Computed values

Within r2SCAN+U, Rb3Li3Fe2F12 (Ia-3d) (remark: the magnetic order is undecided) is found to have a maximum local moment m_max of 4.12 Bohr magnetons, a magnetization of 0.00 T and a magnetic energy difference ΔE = E_other − EFM (lowest-energy other order) of 0.0 meV per magnetic atom.